Crystal  Symmetry  Method  Remark  Change in equilibrium volume relative to rev-vdW-DF2 [%]
hcp Zn  -  optB88-vdW  -  5.1
alpha-Ti  -  r2SCAN+rVV10  -  1.1
orthorhombic IrSi  -  r2SCAN+rVV10  has imaginary modes  -2.2
RuO₂  P4₂/mnm  optB88-vdW  open d shells are described poorly without a U  1.0
D022 Al3Ti  I4/mmm  optB88-vdW  -  0.6
hcp Ru  -  RPBE  -  2.6
tetragonal WSi2  I4/mmm  optB88-vdW  -  1.3
C40 TaSi2  P6422  RPBE  -  1.8
2H graphite (C)  -  RPBE  -  48.3
hcp Sc  P6₃/mmc  optB88-vdW  -  0.0
alpha-Zr  -  r2SCAN+rVV10  -  1.5